1. Ru₂BiO₆ (0001) (P3̄1m): r2SCAN meta-GGA ionization energy 4.26 eV
2. Ti₁₆C₅N₃ (Cm): r2SCAN meta-GGA (remark: 65% if the elements aren't told apart) share of the equilibrium shape on its main form of face 22 %
3. RhFe₈Cu₁₆Si₇Se₃₂ (C2): r2SCAN meta-GGA largest atomic moment 3.28 μB, magnetisation 0.00 T, lead of parallel spins over the best other order -10 meV per magnetic atom
4. Ba₇CaW₁₆O₇₂Te₈ (Cm): HSE06 hybrid DFT calculated band gap with spin-orbit coupling 4.12 eV
5. Ta2CoB2 (P4/mbm), (201) surface: r2SCAN meta-GGA (remark: on (201), O next to Ta, H to B and Ta) barrier to splitting adsorbed H2O in r2SCAN 0.45 eV, transition-state energy for splitting H2O in r2SCAN -0.636 eV, energy of H2O's fragments side by side in r2SCAN -2.10 eV
6. Bi₃SbTe₆ (R3̄m): HSE06+D3 volume 31.8 Å³/atom
7. BeIrZr (Pmma): r2SCAN meta-GGA shear modulus 104 GPa, Young's modulus 265 GPa
8. Co₂O₅P (I4₁/amd), neutral missing O atom: r2SCAN meta-GGA change of the net moment by a vacancy 0.03 μB
9. Co₇SrB₁₆O₃₂ (C2): r2SCAN+U net moment 0.05 μB/atom
10. SnNb₅ (Cmmm): r2SCAN meta-GGA density 8.72 g/cm³, energy above competing phases 28 meV/atom, cohesive energy 6.03 eV/atom, states at Fermi level 0.82 per eV per atom
11. Be₂Ni₃Fe (110) (P4/mmm): r2SCAN meta-GGA work function 4.85 eV
12. Bi2Si2O7 (C2/m): HSE06 hybrid DFT calculated band gap 3.47 eV
13. SnAl₄₈Ge₁₁O₉₆ (C2/m): r2SCAN meta-GGA net moment 0.00 μB/atom
14. RuNi₂Sc₈ (C2/m): r2SCAN meta-GGA volume 19.6 Å³/atom
15. Pb2MgTeO6 (Fm-3m): r2SCAN+rVV10 calculated band gap 3.36 eV
16. InLaSrO₄ (Pmc2₁): r2SCAN meta-GGA density 6.35 g/cm³, energy above competing phases 53 meV/atom, cohesive energy 5.59 eV/atom
17. In₃CuP₂Te₂ (P4̄m2): r2SCAN meta-GGA bulk modulus 58 GPa
18. IrBaO₂ (Cmcm), neutral missing O atom: r2SCAN meta-GGA change of the net moment by a vacancy 0.29 μB
19. Sc₃Se₄ (C2/m): r2SCAN+rVV10 elongation of the equilibrium shape 1.06, flatness of the equilibrium shape 1.12, share of the equilibrium shape on its main form of face 58 %, mean surface energy of the equilibrium shape 0.624 J/m², formation energy of a 5 nm particle -1.855 eV per atom, sphericity of the equilibrium shape 0.84
20. Ga₅Ni₂La (Immm): r2SCAN meta-GGA density 7.47 g/cm³, energy above competing phases 7 meV/atom, cohesive energy 4.00 eV/atom, states at Fermi level 0.32 per eV per atom
21. Ag₅PtCa₆ (132) (Cmmm): r2SCAN meta-GGA work function 2.92 eV
22. KTaO3 (Pm-3m): G0W0 with spin-orbit coupling calculated band gap 3.74 eV; vs experiment: band gap = 3.6 eV (perovskite)
23. Pt₂Mg (I4₁/amd): r2SCAN meta-GGA bulk modulus 180 GPa
24. Ga₂Co₂Ge (011̄2) (P3̄m1), spin polarisation off: r2SCAN+rVV10 surface energy 1.85 J/m2